Computed values

Al2CaSrO6 [P4/mmm], neutral aluminum monovacancy, 30-site supercell, all Δμ = 0 relative to the elemental phases; AM05 (remark: doubtful: it includes the strain energy of another functional's geometry); defect formation enthalpy ΔH_f: 12.08 eV
TiZrHf2O8 [I-42m], neutral oxygen monovacancy (4-fold site), 24-site supercell, all Δμ = 0 relative to the elemental phases; DFT (PBE); defect formation enthalpy ΔH_f: 5.54 eV
ZrCs2Br3I3 [R3m], neutral zirconium monovacancy, 36-site supercell, all Δμ = 0 relative to the elemental phases; DFT (PBEsol); defect formation enthalpy ΔH_f: 8.04 eV
ZnGeN2 [R3m], neutral germanium monovacancy, -0.8% biaxial strain in the (0001) plane of the ordered structure, 28-atom supercell, referenced to the pure elements; MACE-MPA-0+D3(BJ) (machine-learned potential); defect formation enthalpy ΔH_f: 5.26 eV
Ge7Si5 [Cm], neutral germanium interstitial, 36-atom simulation cell, Ge-rich chemical potentials; DFT (PBE); defect formation enthalpy ΔH_f: 3.65 eV
HfSiO4 [Pmn2_1], neutral oxygen interstitial, 48-site supercell, all Δμ = 0 relative to the elemental phases; DFT (PBE) (remark: doubtful: it includes the strain energy of another functional's geometry); defect formation enthalpy ΔH_f: 1.95 eV
double perovskite WCoBa2O6, neutral cobalt interstitial, 30-site supercell, all Δμ = 0 relative to the elemental phases; DFT-LDA (remark: doubtful: it includes the strain energy of another functional's geometry); defect formation enthalpy ΔH_f: 4.21 eV
PbSrGe2O6 [P4/mmm], neutral oxygen monovacancy (site 1 of 2), 30-site supercell, all Δμ = 0 relative to the elemental phases; DFT (PBEsol); defect formation enthalpy ΔH_f: 3.60 eV